Calculated properties

1. surface reaction CHCCCHO_ads → CHCCCO_ads + H_ads on single-crystal Ir(100): harmonic transition-state theory on rev-vdW-DF2 (remark: this method missed its lab check on barriers) log10 of the forward rate constant in s⁻¹ (200 °C) 8.5, log10 of the forward rate constant in s⁻¹ (300 °C) 9.4, log10 of the forward rate constant in s⁻¹ (400 °C) 10.1, log10 of the backward rate constant in s⁻¹ (300 °C, per site at unit coverages) 5.8
2. a-In-Zn-O (cation ratio In:Zn = 1:2), O atom (bonded to 1 In and 3 Zn; 3.02 Å from the defect) at an O vacancy (charge 0; the missing O was bonded to 2 In and 1 Zn; nearest metals Zn at 1.6 Å, In at 1.7 Å, In at 1.8 Å, In at 3.3 Å and Zn at 3.6 Å): LAK on r2SCAN geometries (remark: such values missed their lab check; a learned potential made the glass; the sign means little, as η is near 1) quadrupole coupling C_Q of ¹⁷O -2.27 MHz
3. Zn2SnO4 (P4122) with Si on 3.12% of the Zn sites (7.7×10²⁰ cm⁻³), periodic array of neutral dopants, site beside 4 O, at the undoped r2SCAN lattice, site symmetry 2, no spin-orbit coupling: LAK on r2SCAN geometries (remark: the same calculation in HSE06 missed its lab check; another form is close in energy, and other methods may prefer it) rise of the absorption edge (undoped host with as many electrons in rigid bands) 1.357 eV, optical effective mass (undoped host with as many electrons in rigid bands) 0.466 m_e, unscreened plasma energy (undoped host with as many electrons in rigid bands) 2.14 eV
4. boron-doped diamond (Fd-3m, 3.12% of C sites substituted, 5.5×10²¹ cm⁻³), non-SOC calculation, ordered array of neutral impurities, host at its undoped r2SCAN lattice constants: DFT (r2SCAN) (remark: not checked against measurements) Fermi level below the valence band edge (undoped host with as many holes in rigid bands) 0.826 eV, density of states at the Fermi level (undoped host with as many holes in rigid bands) 1.1e+22 per eV per cm³
5. bare monoclinic HfO2(-111), O atom (in C9H21O3Ti; bonded to C and Ti, and to Hf of the surface; one of 2 alike) of the adsorbed product of the step Ti(OiPr)4 → Ti(OiPr)3* + OiPr*, coverage 0.76 per nm²: r2SCAN on r2SCAN+rVV10 geometries (remark: the product may have lower forms) Bader charge of O (ground state) -1.19 e, Bader charge of O (with the core hole, counting its charge) -0.73 e, adsorbate's gain of Bader electrons with the core hole (which overstates the charge transfer) 0.24, range of the initial-state O 1s shifts over the like atoms (highest less lowest) 0.05 eV
6. a bilayer of SnSSe (S-Sn-Se from the bottom) on ZrSe2 in AbC CaB stacking, sites lettered from the bottom, anions in capitals, strained to a common lattice: optB86b-vdW (remark: not checked against measurements; rough, as the gap is nearly or fully closed) electrostatic potential step (vacuum above minus below) 374.4 mV
7. diffusion of the pair of substitutional S and a vacancy on Ru sites along the coincidence interface of RuAl(110) with Ta-terminated WC-type TaN(0001), matched at 6:10 surface cells, rotated by 24.7°, TaN strained by 1.6% and -0.5%: RPBE (remark: the same calculation in r2SCAN missed its lab check; an idealized interface) migration barrier (along [001]) 3.55 eV, migration barrier (along [1-10]) 3.55 eV
8. hexagonal La2O3, defect pair of a substitutional N impurity at the O site and a substitutional F impurity at the O site, charge 0, at a 6-fold site of O and a 4-fold site of O, Cs symmetry, local vibrational mode: the only one: DFT (r2SCAN) (remark: its lab check passed, but had no case like this; may lie within the host's longitudinal optical band) isotope shift of the harmonic wavenumber (¹⁵N in place of ¹⁴N at the defect's N) -10.7 cm-1
9. SiO2 on Si(110), O atom (bonded to 2 Si at 1.62 to 1.66 Å with an angle of 155°; 2.9 Å from the defect's centre; 0.4 Å into the amorphous SiO2 from the interface) at a Si dangling bond (backed by two O and one Si) with added NH2 (charge 0; 1.7 Å into the amorphous SiO2 from the interface) in a stack: PBEsol ΔSCF on HSE06 geometries (remark: atoms' shifts narrowly missed their lab check; one small model of the interface) core-level O 1s binding-energy shift (relative to the same atom without the defect) 0.14 eV, initial-state part of the O 1s shift (relative to the same atom without the defect) 0.18 eV, final-state (screening) part of the O 1s shift (relative to the same atom without the defect) -0.04 eV
10. Q³ α-cristobalite SiO2(101) surface (4.9 SiOH nm⁻²), those unreacted O-H bonds that were held in place (4 per cell) around the step Hf-O-H* + SiH(NMe2)3 → Hf-O-SiH(NMe2)2* + HNMe2 (earlier: HfCl4 binds at O-H and loses Cl as HCl, then H2O replaces the grafted group's Cl with OH, releasing HCl (three times)), supercell cross-section 1.6 nm²: finite-field PBEsol (remark: not checked against measurements; each bond is taken as a local mode) summed infrared intensity of their stretches (before the step, field normal to the surface) 32 km/mol
11. amorphous multicomponent oxide with In, Ga and Zn cations in a mole ratio of 2:1:3, Ga atom (neighbours O at 1.85, 1.92, 1.96, 1.99 and 2.00 Å; nearest metal Zn at 2.85 Å), pristine structure from quench run 6: r2SCAN ΔSCF (remark: not checked against measurements; a learned potential made the glass) core-level Ga 2p binding-energy shift (relative to its element's mean in the defect-free film) -0.30 eV
12. O interstitial in amorphous In2O3, charge state -1, O–In bond lengths 2.08, 2.17 and 2.22 Å: DFT (r2SCAN) (remark: a learned potential made the glass) Bader charge of that O -1.17 e
13. a-In-Zn-O (cation ratio In:Zn = 5:1), O atom (bonded to 1 In and 3 Zn; 3.04 Å from the defect) at an O vacancy (charge +2; the missing O was bonded to 2 In and 1 Zn; nearest metals Zn at 2.3 Å, In at 2.5 Å, In at 2.9 Å, Zn at 3.2 Å and In at 3.2 Å): DFT (r2SCAN) (remark: such values missed their lab check; a learned potential made the glass) quadrupole coupling C_Q of ¹⁷O -3.12 MHz, field-gradient asymmetry η 0.81
14. pristine monoclinic ZrO2(-111), Cl atom (bonded to Mo; Cl-Mo 2.29 Å) of intact adsorbed MoOCl4, θ = 0.75 nm⁻²: PBEsol ΔSCF on r2SCAN+rVV10 geometries (remark: not checked against measurements; partly dissociated, with a bond stretched by over 18%; less sure, as electrons probably drifted into a level that the hole pulls down) core-level Cl 2p3/2 binding-energy shift (relative to Cl bonded to Mo in gaseous MoOCl4) -2.19 eV
15. diamond cubic Si (Fd-3m), N on Si's site next to interstitial O, net spin 0 μB at charge +1 and 1 μB at charge 0: DFT (r2SCAN) (remark: such values missed their lab check) relaxation energy (charge +1, from the geometry of charge 0) 0.17 eV, Huang Rhys factor (charge +1, from the geometry of charge 0) 6.4, effective phonon energy (charge +1, along the +1/0 configuration coordinate) 26 meV, relaxation energy (charge 0, from the geometry of charge +1) 0.52 eV, Huang Rhys factor (charge 0, from the geometry of charge +1) 25, effective phonon energy (charge 0, along the +1/0 configuration coordinate) 21 meV
16. bare TiN(100), band of the Ti-O stretch of O bonded to Mo and Ti (the lower in wavenumber of 2 such; one mode per cell) at the reacting site after the step MoO2Cl2 → MoO2Cl* + Cl*, 1.2 nm² cell: DFT-PBEsol (remark: such values missed their lab check in r2SCAN+rVV10; the product may have lower forms) harmonic wavenumber 357 cm-1
17. monoclinic Ga2O3, substitutional Pd impurity at the Ga site, charge -1, spin 1, on the Ga site with 6 O at a mean 2.00 Å, about Cs symmetry, nucleus: Ga with 6 O at 1.95 to 2.10 Å, 3.1 Å from the atom with the most spin, mean of 2 alike: hybrid DFT (HSE06) quadrupole coupling eQVzz/h of ⁶⁹Ga 13.7 MHz, field-gradient asymmetry η 0.28, net spin on the atom (in its Voronoi cell) -0.002 electrons, net s spin on the atom (in its PAW sphere) -0.001 electrons, net p spin on the atom (in its PAW sphere) -0.001 electrons
18. Ru(0001) (clean), band of the bend of CH bonded to two C and Ru (mixed with the C-C stretch of CH bonded to two C and Ru; the 4th highest in wavenumber of 7 such; one mode per cell) at the reacting site after the step C5H5* → C5H4* + H* (earlier: Cp is adsorbed alone), supercell cross-section 1.0 nm²: r2SCAN+rVV10 (remark: not checked against measurements; the product may have lower forms) infrared intensity (per cell, field normal to the surface) 0.0 km/mol
19. reaction Cu(P(CH3)3)Cp(g) + 1/2 O2(g) + NH3(g) → Cu(s) + CpH(g) + P(CH3)3(g) + 1/2 N2(g) + H2O(g): r2SCAN+rVV10//rev-vdW-DF2 (remark: this method missed its lab check, putting depositions too far uphill) electronic reaction energy -1.80 eV, reaction free energy with each gas at 1 bar (200 °C) -2.52 eV, reaction free energy with each gas at 1 bar (300 °C) -2.65 eV, reaction free energy with each gas at 1 bar (400 °C) -2.77 eV
20. lone W atom adsorbed on Rh(111) with both in-plane lattice constants expanded by 1.5%: RPBE (remark: the same calculation in r2SCAN+rVV10 missed its lab check on metal adatoms) adsorption energy from the free atom (negative if bound) -6.065 eV
21. amorphous multicomponent oxide with In, Ga and Zn cations in a mole ratio of 1:4:1, O atom (bonded to 3 Ga; 2.99 Å from the defect) at an O vacancy holding one H (charge +1; as H on metal; the missing O was bonded to 1 In and 3 Ga; nearest metals Ga at 1.9 Å, Ga at 2.1 Å, Ga at 2.5 Å, In at 2.5 Å and Ga at 3.2 Å): DFT (r2SCAN) (remark: not checked against measurements; a learned potential made the glass; without the cell's charged background, about 0.2 eV higher per unit of positive charge; with the core hole its sign may differ) initial-state O 1s binding-energy shift (relative to its element's mean in the defect-free film) -0.15 eV, initial-state O 1s binding-energy shift (relative to the same atom without the defect) 0.22 eV
22. diffusion of the pair of substitutional Ag and a vacancy on Al sites along the Σ5 (310)[001] symmetric tilt grain boundary in L12 Al3Sc: RPBE (remark: not checked against measurements) segregation energy from the same defect in bulk Al3Sc (negative if bound) -1.26 eV
23. AlN(10-10) slab with each top Al terminated by a single NH2 and each top N by a single H, C atom (in CH6AlN2; bonded to 3 H and Al) of the adsorbed product of the step N-AlMe2* + N2H4 → N-AlMe(NHNH2)* + CH4 (earlier: AlMe3 monomer binds at N-H and loses Me as CH4), θ = 1.08 nm⁻²: HSE06 ΔSCF on r2SCAN+rVV10 geometries (remark: its lab check passed, but had no case like this; the product may have lower forms) core-level C 1s binding energy (from the vacuum level of the adsorbate-free surface, calibrated to one measured line) 287.87 eV
24. a-In-Ga-O (cation ratio In:Ga = 1:1), O atom (bonded to 2 In and 2 Ga; 3.17 Å from the defect) at an O vacancy (charge 0; the missing O was bonded to 1 In and 2 Ga; nearest metals Ga at 1.4 Å, In at 1.9 Å, Ga at 2.2 Å, In at 3.6 Å and Ga at 3.7 Å): HSE06 on r2SCAN geometries (remark: such values missed their lab check; a learned potential made the glass) quadrupole coupling C_Q of ¹⁷O -2.36 MHz
25. the reaction Ni(tmeda)Cl2* + AlCl2* → Ni(tmeda)Cl* + AlCl3* on Al-terminated Ni2Al3(10-11), tmeda: tetramethylethylenediamine: optB88-vdW//rev-vdW-DF2 (remark: the same calculation in rev-vdW-DF2 missed its lab check) activation barrier from the separately adsorbed reactants 0.23 eV
26. MgZnSe2 (P-4m2), interstitial Ag, an ordered alloy, with the pure elements as reservoirs: rev-vdW-DF2 with HSE06 band edges (remark: a lower state may be missing; not checked against measurements) formation energy with Fermi level in mid gap 1.32 eV, most stable charge with Fermi level in mid gap 1 e
27. ZrSSe-on-PtSe2 bilayer, AbC BcA stacked, with the ZrSSe layer ordered S-Zr-Se upward, sites labeled bottom to top, uppercase for anions and lowercase for cations, strained to the same lattice parameter: optB86b-vdW (remark: not checked against measurements) electrostatic potential step (vacuum above minus below) -115.1 mV, interlayer shear mode of rigid layers 12.8 cm-1, interlayer breathing mode of rigid layers 29.6 cm-1
28. a shorted capacitor of wurtzite Al0.67Sc0.33N (0001) between Ti-ended TiN(111) electrodes, 8 cation planes thick, ordered alloy with zigzag chains of the rarer cation, rock-salt TiN strained to fit the film, abrupt single-domain model, with Nb in place of the metal of the electrode's first plane at its top interface, polarized away from the top interface, at the interface that the polarization points away from: r2SCAN+rVV10 (remark: not checked against measurements; the electrode is strained by up to 5.6%) distance from the film's outermost cations to the electrode's first plane 2.54 Å, buckling of the electrode's first plane 0.09 Å, Bader charge of the nearer half of the electrode 5.14 e/nm², mean Bader charge of the film's outermost N -2.11 e, greatest height of the film's N beyond its outermost cations 0.86 Å
29. fluorinated m-HfO2(-111) with 18.3 F/nm², reaction Hf* + 4 F* + 3 H2O(g) → Hf vacancy + HfF(OH)3(g) + 3 HF(g) at a top Hf atom (originally bonded to 6 F; already out on the surface, 6.3 Å from its lattice site), rebuilt surface, 1.31 nm² simulation cell: ωB97M-V//r2SCAN+rVV10 (remark: r2SCAN+rVV10 missed its lab check on which materials etch; the surface has many rebuilt forms, and lower ones may exist; the surface is metastable, as it has a lower form) overall reaction energy per atom removed 4.10 eV
30. gas-phase formation of Rh(CH2CHCH2)2(CH3S) and CH3CHCH2 from Rh(CH2CHCH2)3 and CH3SH by protonolysis: r2SCAN-D4//ωB97X-D3(BJ) (remark: the same calculation in ωB97M-V missed its lab check on transition metals' reaction enthalpies) reaction enthalpy at 298 K -20.6 kJ/mol
31. bare rutile TiO2(110), Hf atom (in C6H18HfN3; bonded to 3 N, and to 3 O of the surface) of reacted Hf(NMe2)4 (split into C6H18HfN3 (on O and Ti) and C2H6N (on Ti)), coverage 0.87 per nm²: PBEsol ΔSCF on r2SCAN+rVV10 geometries (remark: its lab check passed, but had no case like this; its calibration, in a metal, may not carry over; other products may be lower; less sure for a transition metal in a compound) core-level Hf 4f7/2 binding energy (from the vacuum level of the adsorbate-free surface, calibrated to one measured line) 21.68 eV
32. structurally rearranged OH-functionalized amorphous Ta2O5 that has adsorbed 4.7 HCl molecules per square nanometer, 1.27 nm^2 surface supercell: r2SCAN+rVV10 (remark: a rebuilt layer, which a real surface needn't reach; from a provisional projection; one patch of a glass that a learned potential made; the starting surface has a lower form) mean Cl-Ta ICOHP (added Cl bonded to 1 Ta) -4.55 eV, mean Cl-Ta bond order ICOBI (added Cl bonded to 1 Ta) 0.75